Calculated properties

compound; symmetry; case; method; remark; result
(110)-oriented HfPdCuIn surface; No. 216; film thickness 11.3 Å; PBEsol; -; theoretical Eg 0.00 eV
MoFe2Pt3; No. 123; -; PET-OMat-S (machine-learned potential); -; bulk modulus 208 GPa
(100)-oriented Cs2CuAuBr6 surface; No. 139; film thickness 15.1 Å; r²SCAN+rVV10; doubtful: it includes the strain energy of another functional's geometry; surface energy per unit area 0.21 J m⁻²
D019 MoIr3; -; -; PBEsol+DMFT; -; "largest long-lived d-shell local moment in the paramagnetic state 0.097 μ_B; maximum instantaneous local moment of a d shell 1.758 μ_B; m*/m_band 1.034"
Ta2NbN3; P-6; Mo substituting for Nb, 1 in 6; PBEsol; -; substitutional energy 2.28 eV
(101)-oriented VRh surface; No. 123; film thickness 4.3 Å; MS-B86bl; doubtful: the cells may differ in a second way, such as a distortion that only some of them made, so their differences needn't come from the stated change; E_vac − EF 4.57 eV
(110)-oriented Ti4CrPd3 surface; No. 123; film thickness 4.1 Å; PBEsol; -; surface energy per unit area 2.09 J m⁻²
YIr4Ge6; No. 121; Y_i⁰, cell size N_atoms = 33; r²SCAN; -; near-Fermi-level density of states (DOS, window half-width ≈ 0.4 eV) 0.319 states/eV per atom
W2Mo2GeSi7; No. 8; V_W⁰ (next to 2 Ge and 8 Si), cell size N_atoms = 36; HSE06; -; near-Fermi-level density of states (DOS, window half-width ≈ 0.4 eV) 0.088 states/eV per atom
La2Pd4AgSi3; No. 115; -; MS0; -; near-Fermi-level density of states (DOS, window half-width ≈ 0.4 eV) 0.542 states/eV per atom
La2Cd2PSbO2; P4mm; -; r²SCAN+D3(BJ)-ATM; -; "theoretical largest spacing between adjacent energy levels near the Fermi level 1.214 eV; theoretical occupied-unoccupied gap 1.214 eV"
(010)-oriented K2MgH3F surface; No. 71; film thickness 10.1 Å; r²SCAN; -; surface energy per unit area 0.43 J m⁻²
Mo2V2S7Se; No. 1; Br_S (site 1 of 7), 1 in every 14 substituted; r²SCAN+D3(BJ); -; "cell parameter a 3.188 Å; b 5.546 Å; c lattice constant 12.61 Å; mean distance between the dopant and its 3 nearest neighbours 2.543 Å; change in cell volume per atom 1.326 %"
YFe4P12; Im-3; Se substituting for P, 8.33% Se; r²SCAN+rVV10; doubtful: the average over energy may be far from the value at the Fermi level itself, and can even change the other way; near-Fermi-level density of states (DOS, window half-width ≈ 0.4 eV) 0.082 states/eV per atom
InAl2Se3; No. 12; -; PET-OMAD-S+D3(BJ) (machine-learned potential); -; bulk modulus 32 GPa
(11-20)-oriented Al4PAs3 surface; No. 156; film thickness 7.9 Å; HISS; -; theoretical lowest direct bandgap 2.743 eV
Cs2RbOCl; No. 63; F_O, 1 in every 6 substituted; HSE06+SOC; -; "theoretical largest spacing between adjacent energy levels near the Fermi level 1.778 eV; largest atomic spin magnetic moment 0.009 μ_B"
GeSi5; P21/m; (001) surface, 9.5 Å film, hydrogen-capped; PBEsol; -; theoretical Eg 0.96 eV
Na2AgPO4; I-42m; neutral P vacancy, 32-atom cell; MS2; -; "net magnetic moment of the simulation cell (spin only) 1 μ_B; largest atomic spin magnetic moment 0.303 μ_B"
SrLaCoH6; No. 216; V_Co⁰, 36-atom cell, chemical potentials of the pure elements; r²SCAN-L; doubtful: it includes the strain energy of another functional's geometry; energy of formation 0.97 eV
V2Ru; No. 139; Os_Ru, 1 in every 9 substituted; r²SCAN; -; near-Fermi-level density of states (DOS, window half-width ≈ 0.4 eV) 0.742 states/eV per atom
(001)-oriented Fe3N2 surface; No. 62; film thickness 22.0 Å; MGGAC; -; total magnetic moment per atom 1.72 μB per atom
CaPt4Ag; No. 216; V_Pt⁰, cell size N_atoms = 24; BLYP; -; near-Fermi-level density of states (DOS, window half-width ≈ 0.4 eV) 0.564 states/eV per atom
MgInBi; No. 216; In_i⁰, 24-atom cell, chemical potentials of the pure elements; PBEsol; doubtful; energy of formation 0.79 eV
Na3AlF6; P21/c; neutral F vacancy (site 1 of 3), 40-atom cell; HSE06; -; "theoretical largest spacing between adjacent energy levels near the Fermi level 6.374 eV; theoretical occupied-unoccupied gap 1.879 eV; net magnetic moment of the simulation cell (spin only) 1 μ_B; largest atomic spin magnetic moment 0.057 μ_B"
(110)-oriented Ba2CdAsBi surface; No. 36; film thickness 9.1 Å; r²SCAN; -; theoretical Eg 0.78 eV
WC-type MoN; No. 187; -; MS0; -; near-Fermi-level density of states (DOS, window half-width ≈ 0.4 eV) 0.548 states/eV per atom
Y2HfZrN4; No. 10; V_Y⁰ (site 1 of 2), cell size N_atoms = 64; r²SCAN; -; "average outward relaxation of the first-neighbor shell around the defect 0.080 Å; largest displacement magnitude among host-lattice atoms 0.092 Å"
NiAs-type TiSe; -; Pt_Ti, 1 in every 18 substituted; r²SCAN-L; doubtful: it includes the strain energy of another functional's geometry; substitutional energy 2.26 eV
CdZn2S3; R3m; (11-20) surface, 7.8 Å film; BLYP; doubtful: it includes the strain energy of another functional's geometry; surface energy per unit area 0.32 J m⁻²
(001)-oriented rock-salt YSb surface; -; film thickness 15.3 Å; r²SCAN+rVV10; -; E_vac − EF 4.15 eV
(010)-oriented Pd3Ni2 surface; No. 15; film thickness 13.1 Å; HSE06; -; total magnetic moment per atom 0.61 μB per atom